Calculated properties

A slab model of the (110) surface of RhCu4Al5 (t_film ≈ 9 Å, surface ∥ parent {310}_cubic, outermost Cu → Co) was studied in HSEsol (remark: doubtful), where its magnetic moment per atom equals 0.18 μ_B/atom.